Simulation summary

PBE gives CaBa3F4Cl4 in I4mm, #107 a density ρ of 4.061 g/cc, a mean distance to the closest neighbouring atom of 2.708 Å, a lattice parameter along the a axis of 6.125 Å, a lattice parameter c of 14.60 Å, an average distance between Ca and its 4 nearest neighbours of 2.312 Å and an average distance between Ba and its 4 nearest neighbours of 2.700 Å.